Calculated properties

| Compound | Functional | Remark | log10 of the rate constant of the forward reaction in s⁻¹ at 200 °C | log10 of the rate constant of the forward reaction in s⁻¹ at 300 °C | log10 of the rate constant of the forward reaction in s⁻¹ at 400 °C | log10 k_b (s⁻¹ per site, unit coverages) at 300 °C |
|---|---|---|---|---|---|---|
| dissociation of adsorbed Hf(NH2)Br into adsorbed Hf(NH2) and Br on the Hf/N-terminated HfN(100) surface | harmonic transition-state theory on rev-vdW-DF2 | this method missed its lab check on barriers; the program warned about an electronic state | 2.2 | 4.0 | 5.3 | 12.3 |